First-principles data

We ran r²SCAN on r²SCAN+rVV10 geometries on a surface Si atom (bonded to 4 O; 2.9 Å below the surface's top heavy atom; one of 4 alike) of (101) facet of SiO2 in the α-cristobalite phase capped with 4.9 F per nm² and found that its ground-state QTAIM charge of Si is 3.24 e and its Bader charge of Si with the core hole (hole charge included) is 3.52 e.

We ran ωB97M-V//r²SCAN+rVV10 on the reaction [C2H5O]* + HfI4 → I* + [C2H5O]HfI3 at a full inhibitor layer of ethanol (bound by EtOH + OH* → C2H5O* + H2O; 5.9 per nm²), less one molecule per cell, on amorphous HfO2 with 6.7×10¹⁴ OH/cm² (slab cell with a surface area of 1.19 nm²) (remark: not checked against measurements; one patch of a glass that a learned potential made) and found that its energy of the separated products relative to the separated reactants is -0.63 eV.

We ran CCSD(T)//ωB97X-D3(BJ) on the gas-phase dissociative electron attachment e⁻ + Ru(OMe) → Ru⁻ + OCH3 (remark: not checked against measurements; an atom's spin-orbit lowering may be too small) and found that its thermochemical threshold at 0 K is 1.76 eV.

When bulk Ge (Fd-3m) containing Sb_Ge defects at a site fraction of 1.85% (8.1×10²⁰ cm⁻³) (neutral dopants in a periodic supercell, undoped r2SCAN lattice parameters, without SOC, CBM taken at L) is calculated with TASK on r²SCAN geometries (remark: the same calculation in HSE06 missed its lab check; the sampled k-points may miss some valleys), the EF − EV is 1.219 eV, the shift of the absorption edge to higher energy is 0.560 eV, the electron conductivity effective mass is 0.171 m_0 and the bare plasma frequency ωp is 2.56 eV.

We ran r²SCAN+rVV10 on polar orthorhombic (Pca21) HfO2 with Y on 3.12% of the cation sites, Gd on 3.12% of the cation sites and compensating vacancies on 1.56% of the O sites (stress-free, one quasi-random Hf30YGdO63 cell) and found that its ECN(O) is 3.4 and its average bond length of O is 2.133 Å.

When the 10 O atoms (those within 4 Å of the defect) at an O vacancy (charge 0; the missing O was bonded to 1 Ga and 2 Zn; nearest metals Ga at 1.4 Å, Zn at 1.6 Å, Zn at 2.4 Å, Zn at 3.2 Å and In at 3.5 Å) in low-density a-InGaZnO4 (ρ = 5.24 g/cm³) is calculated with r²SCAN (remark: not checked against measurements; a learned potential made the glass), the mean initial-state ΔEB(O 1s) relative to the same atoms with no defect is -0.05 eV.

We ran transition-state theory on r²SCAN+rVV10 on the reaction O-H* + Ru(EtCp)2 → O-Ru(EtCp)* + EtCpH (Ru(EtCp)2 = bis(ethylcyclopentadienyl)ruthenium) at a full inhibitor layer of trimethoxy(propyl)silane (bound by Si(nPr)(OMe)3 + H* → SiC5H13O2* + CH4O; 1.6 per nm²), less one molecule per cell, on amorphous Ta2O5 with 4.7×10¹⁴ OH/cm² (1.27 nm² surface unit cell, gas-phase pressure of 10 Pa) (remark: not checked against measurements; from a constrained structure, not a true saddle; one patch of a glass that a learned potential made; the product can fall back, so it assumes a further step that takes 1 s; the slab has a lower form; with estimated vibrations) and found that its log₁₀ of the net reaction rate per surface site (s⁻¹) at 150 °C, side reactions ignored is -10.3, its log₁₀ of the net reaction rate per surface site (s⁻¹) at 250 °C, side reactions ignored is -9.9 and its log₁₀ of the net reaction rate per surface site (s⁻¹) at 350 °C, side reactions ignored is -7.7.

When the reaction TiBr2(g) + e⁻ → TiBr⁻(g) + Br(g) is calculated with ωB97M-V//ωB97X-D3(BJ) (remark: not checked against measurements), the thermochemical threshold at 0 K is 3.07 eV.

When the reaction RuCp2 → Ru(C5H5)* + C5H5* (RuCp2 = bis(cyclopentadienyl)ruthenium) on bare (110) face of NiAl (0.92 nm² surface unit cell, gas-phase pressure of 10 Pa) is calculated with transition-state theory on optB88-vdW//r²SCAN+rVV10 (remark: r2SCAN+rVV10 missed its lab check on sticking probabilities; a higher saddle may lie on the way; a lower path may exist; other bonds change too; the product can fall back, so it assumes a further step that takes 1 s; the saddle covers only part of the step; with estimated vibrations), the log₁₀ of the net reaction rate per surface site (s⁻¹) at 150 °C, side reactions ignored is -11.1, the log₁₀ of the net reaction rate per surface site (s⁻¹) at 250 °C, side reactions ignored is -8.9, the log₁₀ of the net reaction rate per surface site (s⁻¹) at 350 °C, side reactions ignored is -8.4 and the log₁₀ of the net reaction rate per surface site (s⁻¹) at 450 °C, side reactions ignored is -8.9.

We ran r²SCAN ΔSCF on V_N in beta-Si3N4 (charge -1, on the N site with 3 Si at 1.73 to 1.74 Å, atom: N with 3 Si at 1.68 to 1.73 Å, 3.1 Å from the defect) (remark: such values missed their lab check) and found that its N 1s XPS chemical shift vs. the equivalent site in the defect-free crystal is -1.08 eV, its N 1s core-level shift with respect to the site-averaged pristine bulk value is -0.98 eV, its initial-state N 1s binding-energy shift with respect to the corresponding site in the pristine crystal is -1.02 eV and its screening contribution to the N 1s binding-energy shift with respect to the corresponding site in the pristine crystal is -0.06 eV.

We ran r²SCAN-D4//PBE0-D3(BJ) on the gas-phase reaction TiCl3(OH) → TiCl2(OH) + Cl and found that its bond-breaking enthalpy at 298 K is 411.7 kJ mol⁻¹.

When interstitial C at the 1/2⟨110⟩ 60° dislocation in Rh in Fm-3m (Burgers vector 1/2⟨110⟩, line along ⟨110⟩, glide plane (111), one defect per 8.0 Å of line) is calculated with RPBE on PBEsol geometries (remark: the same calculation in r2SCAN missed its lab check in other metals), the segregation energy to the dislocation, sign chosen so that positive means attraction is 0.62 eV.

When P substituting for Al at the coincidence interface of NiAl(110) with O-terminated α-quartz SiO2(0001) (substituting for Al 1.6 Å from the interface plane, one solute atom per 1.74 nm², matched at 15:8 surface cells, rotated by 30°, SiO2 strained by 2.9% and 0.8%) is calculated with r²SCAN (remark: not checked against measurements; an idealized interface, with no sites tried inside the SiO2; the partner has distorted), the energy of the segregated solute minus that of the solute on a substitutional site in bulk NiAl is -0.84 eV.

We ran r²SCAN on an O atom (bonded to 1 In and 2 Ga at 1.83 to 2.16 Å) in amorphous In-Ga-Zn oxide (In:Ga:Zn = 3:1:1) (defect-free, quenched sample 1) (remark: such values missed their lab check; a learned potential made the glass) and found that its C_Q(¹⁷O) is 5.22 MHz and its quadrupolar asymmetry parameter ηQ is 0.46.

We ran ωB97M-V/C-PCM//B3LYP-D4 on the aqueous cleavage of the Si-F bond of Si(OSiH3)3-F (a cluster model of fluorinated SiO2) by water (helped by H3PO4) (3 further explicit waters, etchant at 1 mol/L, associative path) (remark: this method missed its lab check; a structure keeps a stray imaginary mode) and found that its G_rel of intermediate 2 (adduct, 25 °C, reference: reactants at infinite separation) is 71.8 kJ mol⁻¹.

We ran r²SCAN+rVV10//rev-vdW-DF2 on Ru(CH3C(CH2)C(CH2)CH2)(CO)3 adsorbed on Ru(10-15) (remark: the same calculation in rev-vdW-DF2 missed its lab check; some starts fell apart, so it may be short-lived) and found that its formation energy referenced to solid Ru and gas-phase CH4, H2O and H2 is 7.53 eV.

We ran RPBE on a single Cu adatom at a close-packed step, with Ru in every second site of its edge, of Cu(100) (remark: the added element's arrangement is assumed) and found that its E_step − E_terrace (adatom at the lower step edge) is -0.411 eV.

We ran PBEsol + Landauer transport on the CsCl-type NiAl(110) / L12 Al3Sc(111) junction (written bottom/top, 10:4 surface unit cells matched, mismatch strain up to 0.6%, each crystal twisted by 6° from the previous one (close-packed rows)) (remark: the same calculation in r2SCAN missed its lab check on sharp joins of pure metals; an idealized interface) and found that its areal resistance is 1.84 fΩ m², its mean probability of reflection for electrons arriving from the underlying NiAl is 70.1 %, its ⟨R⟩ from the top Al3Sc side is 43.3 % and its Landauer–Büttiker conductance per unit area is 0.3090 ×10¹⁵ S/m².

We ran transition-state theory on RPBE//r²SCAN+rVV10 on the etch step (*Si)SiHCl2 + HF(g) + H2O(g) → *SiH + H2O(g) + SiHCl2F(g) (HF breaking the last Si-Si back bond, with H2O as the proton's relay) on H-terminated Si(111) (one H per surface Si atom) (1.15 nm² slab model) (remark: r2SCAN+rVV10 missed its lab check on barriers; a lower path may exist) and found that its log10 of the rate constant in s⁻¹ for reaction from the adsorbed state at 25 °C is -27.5 and its log10 of the rate constant in s⁻¹ for reaction from the adsorbed state at 250 °C is -11.2.

We ran r²SCAN+rVV10 on Sr-doped polar orthorhombic HfO2 (Pca2₁) with Sr on 3.12% of cation sites and charge-compensating vacancies on 1.56% of O sites (single-domain (111) epitaxial film at +1% in-plane biaxial strain, single Hf31SrO63 SQS, 1 ∥ long axis, 3 ∥ polarization defined relative to the fluorite phase) (remark: not checked against measurements) and found that its d33,eff of a clamped film along the film normal is -1.81 pm/V.

We ran r²SCAN on an O atom (bonded to 2 In and 2 Zn; 3.05 Å from the defect) at an O vacancy holding two H (charge +2; as one H on metal and a hydroxyl; the missing O was bonded to 1 In and 3 Zn; nearest metals Zn at 2.0 Å, Zn at 2.3 Å, Zn at 2.4 Å, In at 2.4 Å and Zn at 3.2 Å) in amorphous In-Zn oxide (In:Zn = 1:3) (remark: such values missed their lab check; a learned potential made the glass) and found that its C_Q(¹⁷O) is 1.46 MHz and its quadrupolar asymmetry parameter ηQ is 0.74.

We ran r²SCAN+rVV10 on Al0.67Sc0.33N:Ga (16.7 cat%), layered hexagonal structure with the layers fixed flat (εxx = εyy = +3% referred to the wurtzite phase's (0001) plane, one SQS realization, Al24Sc16Ga8N48) and found that its cell volume normalized per cation site is 21.75 Å^3, its c/a ratio is 1.315 and its half the trace of the in-plane stress tensor (tensile positive) is -8.2 GPa.

We ran rev-vdW-DF2//r²SCAN+rVV10 on the reaction C2H2(g) → C2H2* (addition to dangling bonds; one C atom bonds to the bare site) at a bare Si atom on otherwise H-covered 4H-SiC(11-20) (a neighbouring C bears H, 1.07 nm² cell) (remark: r2SCAN+rVV10 missed its lab check on barriers; the saddle covers only part of the step; the saddle may be that of another motion) and found that its E_act, measured from the start of the reaction coordinate is 0.05 eV and its apparent activation energy (TS relative to the separated reactants) is -0.13 eV.

When B_N in InAl7N8 in Cm (alloy with ordered site occupancy, 2a crystallographic site with 4 adjacent aluminum atoms, 1.94 Å away on average) is calculated with r²SCAN with HSE06 band edges (remark: such peaks were too low in GaN), the peak emission energy Eem for electron capture at charge +1 (if radiative) is 1.93 eV.